DFT results

[RPA+rSE@PBEsol//r²SCAN+rVV10] SiMe3Cl adsorbed on α-quartz SiO2(0001) with 9.7 geminal silanols per nm², coverage 0.70 per nm², intact (remark: not checked against measurements): adsorption energy E_ads (negative = exothermic) = -0.34 eV
[r²SCAN+rVV10] PH3 adsorbed on fluorinated monoclinic ZrO2(-111), with 18.0 F per nm², coverage 0.75 per nm², intact (remark: not checked against measurements; the surface is metastable, as it has a lower form; a bond of the surface opens): adsorption energy E_ads (negative = exothermic) = -0.65 eV
[RPBE-D3//r²SCAN+rVV10] TiCl4 adsorbed on hydroxylated monoclinic HfO2(-111), with 2.3 terminal OH and 2.3 bridging OH per nm², coverage 0.76 per nm², intact (remark: not checked against measurements; a bond of the surface opens): adsorption energy E_ads (negative = exothermic) = -1.87 eV
[RPBE] GeH2 adsorbed on the bare (111) facet of Cu, molecularly adsorbed at 1.14 per nm² (remark: the same calculation in r2SCAN+rVV10 missed its lab check; at best metastable, as a reacted form is lower in r2SCAN+rVV10): adsorption energy E_ads (negative = exothermic) = -1.78 eV